Computed values

We ran rev-vdW-DF2 on ReMoTe4 (space group P-6m2) and found that its cell volume per atom is 26 Å³ per atom.